DFT results

| Formula | Symmetry | System | Theory | Wavenumber below which vibrational modes carry 50% of the heat current [cm-1] | Wavenumber below which vibrational modes carry 90% of the heat current [cm-1] |
|---|---|---|---|---|---|
| Ca$_2$Cr$_2$O$_5$ | #46 | at 300 K | r2SCAN+U | 71 | 329 |
| perovskite NdRhO3 | Pnma | at 300 K | r2SCAN meta-GGA | 71 | 205 |
| scandium oxyorthosilicate (Sc$_2$SiO$_5$) | #141 | at 600 K | r2SCAN meta-GGA | 110 | 328 |
| GaAlSbAs | #160 | at 300 K | r2SCAN+rVV10 | 51 | 96 |